Simulation summary

InGaZnO4 in the amorphous phase, Ga atom (bonded to 5 O; to 6 O without the defect; 2.32 Å from the defect) at an O vacancy holding one H (charge +1; as H on metal; the missing O was bonded to 1 In and 3 Ga; nearest metals Ga at 2.0 Å, Ga at 2.3 Å, Ga at 2.4 Å, In at 2.5 Å and Ga at 3.7 Å) by HSE06 on r²SCAN geometries (remark: such values missed their lab check; a learned potential made the glass) -> C_Q(⁷¹Ga) 17.0 MHz